## moly disulfide (MoS2), 2D form, uniaxial strain of +3% parallel to the shortest primitive vector, no Poisson relaxation
DFT (r2SCAN) results
lowest optical phonon at the zone centre (negative if imaginary): 276.0 cm⁻¹

## Cd4ZnTe5 (cadmium zinc telluride) [Imm2]
PET-MAD-S 1.6 (machine-learned potential) results
lowest optical phonon at the zone centre (negative if imaginary): 28.51 cm⁻¹

## Al2PAs [Pmn21]
PBEsol+D3(BJ) results
lowest optical phonon at the zone centre (negative if imaginary): 83.06 cm⁻¹

## fluorite-type nickel disilicide
MACE-MPA-0 (machine-learned potential) results
lowest optical phonon at the zone centre (negative if imaginary): 262.5 cm⁻¹

## Tl2BiSbS4 [C2/m]
PET-OMAD-S (machine-learned potential) results
lowest optical phonon at the zone centre (negative if imaginary): 37.80 cm⁻¹

## MgZnO2 [I41/amd], +1% uniaxial strain along [100], other dimensions held
DFT (PBEsol) results
lowest optical phonon at the zone centre (negative if imaginary): 152.1 cm⁻¹
mean electronic relative permittivity: 4.214
long-wavelength refractive index (mean over directions): 2.053

## Ta-W compound TaW4 [Fmmm]
PET-OMat-S (machine-learned potential) results
lowest optical phonon at the zone centre (negative if imaginary): 76.29 cm⁻¹

## Ag-Al compound Ag2Al3 [P-3m1]
DFT (r2SCAN) results
lowest optical phonon at the zone centre (negative if imaginary): 66.75 cm⁻¹

## W5GeSi9 [Fmm2]
PET-MAD-S 1.6 (machine-learned potential) results
lowest optical phonon at the zone centre (negative if imaginary): 100.3 cm⁻¹

## Nb2C [P-3m1], +1.6% biaxial strain in the (0001) plane
DFT (PBEsol) results
lowest optical phonon at the zone centre (negative if imaginary): 152.1 cm⁻¹

## W-Nb compound WNb2 [Fmmm], at the lattice parameters of WMo2
SevenNet-0 (machine-learned potential) results
lowest optical phonon at the zone centre (negative if imaginary): 81.95 cm⁻¹

## zirconium disulphide (ZrS2), 2D form, at the lattice parameters of ZrSe2
DFT (PBEsol) results
lowest optical phonon at the zone centre (negative if imaginary): 150.0 cm⁻¹

## Pb2TiSnO6 (lead titanium tin oxide) [Amm2]
DFT (PBEsol) results
lowest optical phonon at the zone centre (negative if imaginary): -52.63 cm⁻¹
mean electronic relative permittivity: 6.573
long-wavelength refractive index (mean over directions): 2.564

## boron nitride (BN) [P-6m2], [1-100], [0001] shear strain component = +2.25%
vdW-DF-cx results
remark: doubtful: differences from other cells or methods may come from unequal k-meshes, smearings or other settings
lowest optical phonon at the zone centre (negative if imaginary): 58.23 cm⁻¹

## NbSe2, sheet, -2.4% biaxial strain in its plane
GFN1-xTB (tight binding) results
lowest optical phonon at the zone centre (negative if imaginary): 110.9 cm⁻¹

## cobaltous chloride (CoCl2), 2D form, uniaxial ε = +0.75% along the shortest lattice translation
PW91 results
lowest optical phonon at the zone centre (negative if imaginary): 152.5 cm⁻¹